m-HfO₂, substitutional S on the O site neighboring substitutional S on the O site (S_O–S_O), charge state 0, at the O site coordinated by 3 Hf at 2.04–2.14 Å
functional: r2SCAN meta-GGA
remark: such values missed their lab check, which had only other elements; the frozen core may make Hf's shifts 10 to 20% too large
initial-state chemical shift of the hafnium 4f binding energy for one atom 1.9 Å from the centre of the defect, referenced to the perfect lattice: -0.25 eV
initial-state chemical shift of the hafnium 4f binding energy for one atom 2.7 Å from the centre of the defect, referenced to the perfect lattice: 0.05 eV
initial-state chemical shift of the hafnium 4f binding energy for one atom 2.8 Å from the centre of the defect, referenced to the perfect lattice: 0.12 eV
initial-state chemical shift of the hafnium 4f binding energy for one atom 3.0 Å from the centre of the defect, referenced to the perfect lattice: 0.22 eV
initial-state chemical shift of the hafnium 4f binding energy for one atom 3.9 Å from the centre of the defect, referenced to the perfect lattice: -0.05 eV
initial-state chemical shift of the hafnium 4f binding energy for one atom 4.7 Å from the centre of the defect, referenced to the perfect lattice: 0.23 eV